Within DFT-PBEsol, ZrGe in Cmcm (-1.5% biaxial strain in the (001) plane) is found to have a lowest ω_opt(Γ) (< 0 if imaginary) of 110.6 cm⁻¹.
MgAg2Te2 in P-3m1 was studied in DFT (LDA), where its cell volume per atom equals 23.6 Å^3/atom.
Within TASK, HgGeF6 in R-3 is found to have a calculated band gap of 4.45 eV.
Ti8CN in Fm-3m was studied in hybrid DFT (HSE06), where its cell volume per atom equals 14.5 Å^3/atom.
In2SnSe in I-42d was studied in N12, where its calculated band gap equals 0.00 eV.
Within DD-RSH-CAM, Cs2SeF2Cl4 in I4/mmm (under uniaxial strain of +0.75% in the [110] direction) is found to have a calculated band gap of 4.90 eV.
Within DFT (r2SCAN), Mg3ZnTe4 in P-43m ((111) in-plane biaxial strain of +1.5%) (remark: without LO-TO splitting) is found to have an ω_max(Γ) of 270 cm⁻¹.
Within hybrid DFT (HSE06), In3AlAs2P2 in Cmm2 is found to have a mass density of 4.737 g cm⁻³, a mean nearest-neighbour distance of 2.483 Å, an a-axis lattice constant of 8.315 Å, a b of 8.344 Å, a c of 5.893 Å and an average bond length from P to its 4 closest atoms of 2.525 Å.
SrCaPCl in P3m1 was studied in DFT-PBEsol, where its calculated band gap equals 1.88 eV.
Y3HfZr2P6 in C2/m was studied in DFT-PBEsol, where its D(E) averaged from about 0.4 eV below to about 0.4 eV above EF equals 0.358 states/eV per atom, its Voigt–Reuss–Hill shear modulus equals 72.03 GPa, its aggregate Young's modulus Y (VRH) equals 179.8 GPa, its maximum zone-centre vibrational frequency of the computational cell equals 346.8 cm⁻¹, its energy of mixing ΔE_mix (reference states: YHfP2 and YZrP2, both in space group R-3m) equals -0.34 meV per atom and its νH equals 0.248.
Within rev-vdW-DF2, NaSnN in P63mc (remark: without LO-TO splitting) is found to have an ω_max(Γ) of 514 cm⁻¹.
HfMn3CuZn in R3m was studied in DFT (r2SCAN), where its mass density equals 10.10 g cm⁻³, its mean nearest-neighbour distance equals 2.470 Å, its a-axis lattice constant equals 4.649 Å, its c equals 12.44 Å, its average bond length from Cu to its 6 closest atoms equals 2.470 Å and its average bond length from Mn to its 6 closest atoms equals 2.373 Å.